When the (010) surface of W3MoSi8 (Cmmm) (11.8 Å film) is calculated with vdW-DF-cx, the calculated band gap is 0.00 eV. When the (110) surface of NbRu2Al (P4/mmm) (8.8 Å film) is calculated with PBE, the DOS within ~0.2 eV of E_F is 0.573 states/eV per atom. When a freestanding sheet of Bi₂S₃ is calculated with PBE, the frequency of the highest optical mode at Γ in the computed cell is 291.9 cm-1. When germanium at the aluminum position (GeAl) (site 2 of 3) in ordered Ga₀.₅Al₀.₅N (P3m1) (1 out of 12) is calculated with TPSS, the calculated widest gap in the density of states around E_F is 2.215 eV and the calculated HOMO-LUMO energy gap ΔE_HL is 0.000 eV. We ran PBE on a neutral vacancy on the indium sublattice (VIn) (site 3 of 4) in In₂GaN₃ (P3m1) (36-atom host supercell) (remark: doubtful) and found that its total spin moment m_s of the cell is 3 Bohr magnetons. When ordered Mg₀.₅Cd₀.₅Te(112̄0) (P3m1) (6.9 Å slab) is calculated with PBEsol, the surface energy σ is 0.31 J/m2. When a neutral H interstitial in In2GeSiO7 (Cm) (33-atom cell) is calculated with LDA, the calculated widest gap in the density of states around E_F is 2.484 eV and the calculated HOMO-LUMO energy gap ΔE_HL is 0.000 eV. When Si substituting for In in InGaAlN3 (Imm2) (1 in 5) is calculated with PET-OMat-S+D3(BJ) (machine-learned potential), the substitution energy E_sub is -2.31 eV. We ran LDA on neutral interstitial nickel (Niᵢ) in Ti₆Ni₇Ga₁₆ (Fm3̄m) (29-site supercell, all Δμ = 0 relative to the elemental phases) (remark: doubtful: it includes the strain energy of another functional's geometry) and found that its formation energy E_f is -1.06 eV. We ran r2SCAN on IrPtPd2Si4 (Pm) and found that its DOS within ~0.4 eV of E_F is 0.218 states/eV per atom. We ran PBEsol on CrF₂(010) (P2₁/c) (6.9 Å slab) and found that its work function is 4.32 eV. We ran PBE on RuNiGe₂(100) (Pmn2₁) (7.9 Å slab) and found that its work function is 4.56 eV. We ran PET-MAD-S 1.6+D3(BJ) (machine-learned potential) on a freestanding sheet of InGaSSe (R3m) (thickness of 2 layers) and found that its cleaving energy is 0.31 J/m2. When CrN(112̄0) (P6̄m2) (6.6 Å slab) is calculated with PBEsol (remark: doubtful), the DOS within ~0.2 eV of E_F is 0.941 states/eV per atom. When yttrium at the strontium position (YSr) in SrCu₄As₂ (R3̄m) (1 out of 4) is calculated with r2SCAN, the substitution energy E_sub is -0.10 eV. When Ni₂MnFe (P4/mmm) is calculated with PBE (remark: without LO-TO splitting), the highest phonon wavenumber at q = 0 (without LO–TO splitting) is 274 cm-1. We ran PBE on lead at the indium position (PbIn) in a sheet of InGaSe₃ (dopant: Pb, 14.3%) and found that its DOS within ~0.4 eV of E_F is 0.114 states/eV per atom. When Bi3SbS2Te4 (Cm) is calculated with r2SCAN+D3(BJ), the mean atomic volume is 31.3 A^3/atom. We ran LAK on arsenopyrite FeAsS(001) (10.7 Å slab) (remark: doubtful) and found that its work function is 4.96 eV. We ran PBE+D3(BJ)+SOC on antifluorite Li₂Te(111) (14.9 Å slab) and found that its VBM depth below vacuum is 4.14 eV. We ran HSE06 on NbP(100) (I4₁md) (10.0 Å slab) (remark: doubtful: the step to a band edge, which was taken from another method's bands, may not hold here) and found that its VBM depth below vacuum is 4.87 eV. When palladium at the platinum position (PdPt) in CoPtNiAl₃ (C2/m) (1 out of 4) is calculated with PBE (remark: doubtful), the total spin moment m_s of the cell is 2.314 Bohr magnetons. When NiAgAl₂(112̄0) (R3̄m) (7.0 Å slab) is calculated with PBE, the DOS within ~0.2 eV of E_F is 0.611 states/eV per atom. When SrCO₃(110) (Pnma) (5.6 Å slab) is calculated with PBE0@PBE, the conduction band minimum below the vacuum level is 1.66 eV.